formula  case  theory  remark  C_Q(¹¹⁵In) [MHz]
low-density a-InGaZnO4 (ρ = 4.75 g/cm³)  In atom (bonded to 6 O at 2.05 to 2.42 Å), defect-free, melt-quenched sample 6  LAK on r2SCAN geometries  such values missed their lab check, which had only other elements; a learned potential made the glass  358